Calculations on the complex formed by a substitutional Sn impurity at the Si site and an interstitial F atom in α-quartz SiO2 (P3221, no. 154) (charge -1, atom: F with 1 Sn at 1.99 Å and 2 O at 2.47 to 2.57 Å, part of the defect) with r2SCAN yield a ground-state Bader charge of F of -0.78 e.